Simulation summary

According to DFT (r2SCAN), HgMnS2 [P-4m2] has a density-of-states mass of the electrons of 0.24 mₑ, an electron mass in the lightest direction of 0.24 mₑ, an electron mass in the heaviest direction of 0.26 mₑ, an electrons' distance to the next band at their edge of 1.71 eV, a density-of-states mass of the holes of 6.89 mₑ and a hole mass in the lightest direction of 2.11 mₑ.
At the DFT (r2SCAN) level, orthorhombic LiGe2N3 [No. 36] shows a density-of-states mass of the electrons of 0.32 mₑ, an electron mass in the lightest direction of 0.27 mₑ, an electron mass in the heaviest direction of 0.36 mₑ, an electrons' distance to the next band at their edge of 1.97 eV, a density-of-states mass of the holes of 4.13 mₑ and a hole mass in the lightest direction of 1.15 mₑ.
At the r2SCAN+rVV10 level, orthorhombic InAlS3 [No. 36] shows a density-of-states mass of the electrons of 0.38 mₑ, an electron mass in the lightest direction of 0.34 mₑ, an electron mass in the heaviest direction of 0.47 mₑ, an electrons' distance to the next band at their edge of 0.91 eV, a density-of-states mass of the holes of 4.90 mₑ and a hole mass in the lightest direction of 0.85 mₑ.
According to r2SCAN+rVV10, rhombohedral Li3PbSb3Te7 [No. 146] has a density-of-states mass of the electrons of 1.47 mₑ, an electron mass in the lightest direction of 0.15 mₑ, an electron mass in the heaviest direction of 0.25 mₑ, an electrons' distance to the next band at their edge of 0.29 eV, a density-of-states mass of the holes of 1.14 mₑ and a hole mass in the lightest direction of 0.26 mₑ.
According to r2SCAN+D4, BiSI [P4/mmm] has a density-of-states mass of the electrons of 0.36 mₑ, an electrons' least distance to the next band, among the states near their edge of 0.03 eV, an electron mass in the lightest direction of 0.04 mₑ, an electron mass in the heaviest direction of 0.37 mₑ, an electrons' distance to the next band at their edge of 0.06 eV and a density-of-states mass of the holes of 1.62 mₑ.
At the r2SCAN+rVV10 level, monoclinic RbFeSe2 [No. 15] shows a density-of-states mass of the electrons of 4.58 mₑ, an electron mass in the lightest direction of 2.16 mₑ, an electron mass in the heaviest direction of 11.51 mₑ, an electrons' distance to the next band at their edge of 0.13 eV, a density-of-states mass of the holes of 1.75 mₑ and a hole mass in the lightest direction of 0.63 mₑ.
At the DFT (r2SCAN) level, orthorhombic Ga3Ge4P3 [No. 44] shows a density-of-states mass of the electrons of 0.65 mₑ, an electron mass in the lightest direction of 0.14 mₑ, an electron mass in the heaviest direction of 0.40 mₑ, an electrons' distance to the next band at their edge of 0.68 eV, a density-of-states mass of the holes of 0.80 mₑ and a hole mass in the lightest direction of 0.09 mₑ.
According to DFT (r2SCAN), GeTe3I2 [P-3m1] has a density-of-states mass of the electrons of 0.35 mₑ, an electron mass in the lightest direction of 0.18 mₑ, an electron mass in the heaviest direction of 1.21 mₑ, an electrons' distance to the next band at their edge of 0.33 eV, a density-of-states mass of the holes of 3.96 mₑ and a hole mass in the lightest direction of 0.56 mₑ.